DFT results

formula & space group & case & theory & result \\
\hline
orthorhombic Ba4GeSiSe8 & Pmc2_1 & - & r2SCAN+rVV10 & volume 30 Å³/atom \\
orthorhombic PdBr2F & Immm & - & HSE06+D3 & density 5.58 g/cm³; energy above competing phases 68 meV/atom \\
rhombohedral Bi3SbTe6 & R3m & - & the study of doping limits (r2SCAN+rVV10, against HSE06's band edges) & p-type doping limit above the valence-band top -0.18 eV; n-type doping limit below the conduction-band bottom 0.062 eV \\
ScO2 & C2/m & - & r2SCAN+rVV10 & density 4.07 g/cm³; energy above competing phases 60 meV/atom; cohesive energy 6.50 eV/atom \\
Si19Te8 & R3c & - & DFT-r2SCAN & formation energy 0.0 eV/atom \\
tetragonal SmZn2Al2 & I4/mmm & - & DFT-r2SCAN & density 5.99 g/cm³; energy above competing phases -51 meV/atom; states at Fermi level 0.26 per eV per atom \\
tetragonal LiIn2AsTe2 & I-4m2 & non-spin-polarized & DFT-r2SCAN & computed least direct gap 0.96 eV \\
triclinic KSb2Se4 & P-1 & - & an optimally tuned hybrid (PBE-based) & tuned share of exact exchange at short range 27.7 %; spread of the Wannier function that it's tuned on 2.46 Å² \\
Ti5Te & C2/m & - & DFT-PBEsol & formation energy -0.2 eV/atom \\
monoclinic Cd2Ge2As3P & C2 & - & r2SCAN+rVV10 & energy of the cheapest swap of two unlike atoms 1.31 eV \\
monoclinic Tl5Cu14Se10 & C2/m & - & r2SCAN+rVV10 & net magnetic moment 0.0 μB/atom \\
rhombohedral Li4Hf2Si3O12 & R-3c & - & DFT-r2SCAN & computed band gap 5.2 eV \\